Simulation summary

We ran DFT (r2SCAN) on intermetallic IrAgCuAl5 in No. 156 and found that its N(E) within ~0.2 eV of E_F is 0.299 states/eV per atom.

We ran DFT-PBEsol on intermetallic SrHg2InBi in No. 12 (biaxial ε_∥ = +1%, (010) plane) (remark: doubtful) and found that its N(E) within ~0.2 eV of E_F is 0.274 states/eV per atom.

We ran rMS-RPBEl on Ti6CSe2 in No. 12 (biaxial ε_∥ = -3.6%, (001) plane) and found that its N(E) within ~0.2 eV of E_F is 0.600 states/eV per atom.

We ran DFT-PBEsol on Hf3TiCr2Si4 in Amm2 (+2% uniaxial strain along [100]) and found that its N(E) within ~0.2 eV of E_F is 0.547 states/eV per atom, its E(ε) − E(0) is 3.669 meV/atom and its uniaxial stress (tension positive) is 3.853 GPa.

When Y3C2 (yttrium carbide) in No. 166 is calculated with DFT-PBEsol, the N(E) within ~0.2 eV of E_F is 0.376 states/eV per atom, the elastic constant C11 is 163.3 GPa, the elastic constant C12 is 45.56 GPa, the elastic constant C13 is 12.00 GPa, the elastic constant C33 is 83.28 GPa and the elastic constant C44 is 0.00 GPa.

We ran DFT (LDA) on GeSiC in No. 109 and found that its N(E) within ~0.2 eV of E_F is 0.237 states/eV per atom.

When Cd2LaInSi (cadmium lanthanum indium silicide) in No. 107 is calculated with DFT-PBEsol, the N(E) within ~0.2 eV of E_F is 0.526 states/eV per atom.

When Ta2NbN3 (tantalum niobium nitride) in No. 174 (biaxial ε_∥ = -1.5%, (0001) plane) is calculated with DFT-PBEsol, the N(E) within ~0.2 eV of E_F is 0.106 states/eV per atom, the E(ε) − E(0) is 10.84 meV/atom and the avg. in-plane stress (+ = tension) is -10.41 GPa.